Calculations on a single Mo adatom at a B step (with a triangular microfacet) of Re(0001) with r2SCAN+rVV10 yield a distance to the nearest Re atom (at the step's foot) of 2.45 Å, a Bader charge (at the step's foot) of 0.30 e and a magnitude of its Hirshfeld spin moment (at the step's foot) of 0.00 μB.